With PBEsol, we obtain for Co<sub>2</sub>PtPd [P4/mmm, #123] an electronic DOS in a window of about ±0.2 eV centered on the Fermi energy of 1.167 states/eV per atom, a spin polarisation in the vicinity of the Fermi level of -70.32 %, a largest single-site spin moment (m<sub>max</sub>) of 1.883 Bohr magnetons, an orbital moment of the most magnetic element of 0.100 Bohr magnetons, a Hill shear modulus of 115.0 GPa and a Young's modulus (Voigt–Reuss–Hill average) of 295.9 GPa.
With HSE12s, we obtain for NiPtBi<sub>3</sub> [P2<sub>1</sub>/m, #11] (-1.5% uniaxial strain along [001]) an electronic DOS in a window of about ±0.2 eV centered on the Fermi energy of 0.444 states/eV per atom.
With mBEEF, we obtain for Ta<sub>2</sub>MnRu<sub>3</sub> [P4/mmm, #123] an electronic DOS in a window of about ±0.2 eV centered on the Fermi energy of 0.386 states/eV per atom, a spin polarisation in the vicinity of the Fermi level of 7.33 % and a largest single-site spin moment (m<sub>max</sub>) of 3.938 Bohr magnetons.
Calculations on ZrNbS<sub>4</sub> [P2/m, #10] with GFN1-xTB (tight binding) (remark: doubtful: it relaxed to a cell whose proportions differ from the given one's by over 8%) yield an electronic DOS in a window of about ±0.2 eV centered on the Fermi energy of 1.245 states/eV per atom.